First-principles data

We ran LAK on r2SCAN geometries on an In atom (bonded to 6 O; to 7 O without the defect; 2.93 Å from the defect) at an O vacancy holding two H (charge +2; as one H on metal and a hydroxyl; the missing O was bonded to 2 In and 2 Zn; nearest metals In at 2.0 Å, In at 2.2 Å, Zn at 2.2 Å, Zn at 2.3 Å and Ga at 3.4 Å) in InGaZnO4 in a low-density amorphous state at 5.24 g/cm³ (remark: such values missed their lab check, which had only other elements; a learned potential made the glass; the sign means little, as η is near 1) and found that its quadrupole coupling C_Q of ¹¹⁵In is 168 MHz.